an extra Br atom in amorphous TaN, mean over cells by r2SCAN meta-GGA (remark: not checked against measurements; a saddle's energy may be too low, if the glass itself settled; a site's energy may be too low, if the glass itself settled; a most stable site has a host atom moved to another place, and a lower one may have been missed; a cell of the glass isn't fully settled; the settled glass's own saddles weren't calculated, which makes the barrier unsure; a learned potential made the glass) => zero-point correction to the activation energy of diffusion 0.00 eV